Simulation summary

When the (010) surface plane of Hg2Zn3Se3Te2 (space group Cm, #8) (6.3 Å film) is calculated with HSE06 hybrid DFT, the ionization potential is 5.83 eV.